[RPBE on r²SCAN+rVV10 geometries] shorted FeCAP made of (111)-oriented Pca21 Hf0.5Zr0.5O2 and Ru(0001) electrodes, thickness 6 cation planes, ordered alloy, hcp Ru electrodes strained onto the film, abrupt single-domain, P with respect to cubic fluorite, top interface with its first electrode layer replaced by Ta, P directed away from the top (remark: not checked against measurements; an electrode reconstructed): ΔSBH_n (top interface, relative to unmodified) = -0.51 eV
[RPBE on r²SCAN+rVV10 geometries] a shorted capacitor of polar (Pca21) Hf0.5Zr0.5O2 (001) between Ti-ended TiN(111) electrodes, 8 cation planes thick, ordered alloy, rock-salt TiN strained to fit the film, abrupt single-domain model, polarization counted from cubic fluorite, with Ta in place of the metal of the electrode's first plane at its top interface, polarized toward the top interface (remark: not checked against measurements; the reference film became distorted at an interface): ΔSBH_n (top interface, relative to unmodified) = 0.85 eV
[TASK on r²SCAN+rVV10 geometries] w-Al0.67Sc0.33N(0001) capacitor (Pt(111) electrodes, shorted, V = 0), 8 cation planes thick, ordered alloy (minority cations in zigzag chains), epitaxially strained fcc Pt, ideally abrupt interfaces, single polar domain, Nb as the top electrode's first atomic plane, P up, toward the top interface (remark: not checked against measurements; an electrode reconstructed): ΔSBH_n (top interface, relative to unmodified) = -0.68 eV
[RPBE on r²SCAN+rVV10 geometries] w-Al0.67Sc0.33N(0001) capacitor (Mo(110) electrodes, shorted, V = 0), 8 cation planes thick, ordered alloy with zigzag chains of the rarer cation, bcc Mo strained to fit the film, abrupt single-domain model, with Al in place of the metal of the electrode's first plane at its top interface, polarized toward the top interface (remark: not checked against measurements; an electrode reconstructed): ΔSBH_n (top interface, relative to unmodified) = -0.06 eV
[LDA on r²SCAN+rVV10 geometries] wurtzite Al0.67Sc0.33N(0001) film sandwiched between Ti-terminated TiN(111) electrodes under short-circuit conditions, 8 cation planes thick, ordered alloy with zigzag chains of the minority cation, rock-salt TiN strained to the film, abrupt single-domain model, W replacing the metal in the electrode's first plane at the top interface, P pointing toward the top interface (remark: not checked against measurements; the electrode is strained by up to 5.6%; an electrode reconstructed): ΔSBH_n (top interface, relative to unmodified) = -0.31 eV